DFT results

Ti2CrSi2 (#127) by PBEsol+DMFT → largest lasting moment of a d shell in the paramagnet 0.373 μB, largest instantaneous moment of a d shell 2.057 μB, mass enhancement of the quasiparticles 1.292